Computed values

compound  symmetry  system  functional  remark  enthalpy of formation [eV per atom]
Y3Au2  P4/mbm  -  GGA-PBEsol  -  -0.74
InNbSe2Te2  P2/m, #10  -  r²SCAN  doubtful: it includes the strain energy of another functional's geometry  -0.49
BiBr3  C2/m  sheet, 1 layer  PBE+D4  doubtful: it includes the strain energy of another functional's geometry  -0.92
ordered Si0.5Sn0.5  P3m1, #156  -  SevenNet-0 (machine-learned potential)  -  0.18
RbSrCO3F  P-6m2, #187  -  r²SCAN  -  -2.62
Nb2GaC  P6_3/mmc, #194  -  LDA  -  -0.63
Cd2MgSeTe2  P3m1, #156  -  GGA-PBEsol  -  -0.60
WMo3Se3S3Te2  Pm  -  LDA  doubtful: it includes the strain energy of another functional's geometry  -0.71
Pt3Se4S2  R3  -  r²SCAN  doubtful: it includes the strain energy of another functional's geometry  -0.42
YInAl2O6  R32, #155  -  GGA-PBE  -  -2.70
AgCuIn4  I422, #97  -  PBE+D3(BJ)  doubtful: it includes the strain energy of another functional's geometry  0.02
Pb2SnSe3  I4/mmm, #139  -  r²SCAN  -  -0.59